First-principles data

- clean Si(001)-2×1 with a single P atom immediately beneath the site, reaction AsH3(g) → AsH2* + H* (dissociative adsorption) at the two atoms of one dimer (bare Si and bare Si), 2.36 nm² simulation cell: transition-state theory on RPBE//r²SCAN+rVV10 (remark: r2SCAN+rVV10 missed its lab check on barriers; a lower path may exist) common logarithm of the barrier-crossing frequency per free site, in s⁻¹, from the gas at 1 Torr and 400 °C 0.5, common logarithm of the barrier-crossing frequency per free site, in s⁻¹, from the gas at 1 Torr and 600 °C 0.9, common logarithm of the barrier-crossing frequency per free site, in s⁻¹, from the gas at 1 Torr and 800 °C 1.2, common logarithm of the barrier-crossing frequency per free site, in s⁻¹, from the gas at 1 Torr and 1000 °C 1.5